DFT results

## La2AlSi [P2_1/m]
PET-MAD-S 1.6 (machine-learned potential) results
remark: without LO-TO splitting
highest zone-center phonon frequency: 275 cm⁻¹

## V3Mn2Co [P4/mmm]
PBEsol results
remark: without LO-TO splitting
highest zone-center phonon frequency: 335 cm⁻¹